When ThNF (R-3m) is calculated with r2SCAN meta-GGA, the B/G is 2.20, the longitudinal acoustic velocity is 5.03 km/s, the S-wave velocity V_S is 2.67 km/s, the average elastic wave velocity v_m is 2.99 km/s, the T_D is 355 K and the κ_ph,min is 0.92 W/(m K). When C₁₉H₁₄O₄ (P1̄) is calculated with HSE06 hybrid DFT, the calculated energy band gap is 3.70 eV. When ZrBaAs₂ (R3m) is calculated with HSE06 hybrid DFT, the calculated energy band gap is 0.00 eV. We ran r²SCAN+rVV10 on Sn₂AlZnAs₄ (I4̄2m) and found that its K_0 is 58 GPa.